At the r²SCAN+rVV10 level, a surface Cu atom (bonded to 9 Cu, and to Sn of the adsorbate; 0.2 Å below the adsorbate-free surface's top heavy atom) beside intact adsorbed Sn(OMe)4 on adsorbate-free Cu(111) (coverage 1.14 per nm²) (remark: partly dissociated, with a bond stretched by over 18%) shows a shortest Cu-Cu bond distance of 2.37 angstrom, a maximum bond distance r_max(Cu–Cu) of 2.67 angstrom and a Cu(surface)-Sn(adsorbate) bond distance of 2.45 angstrom.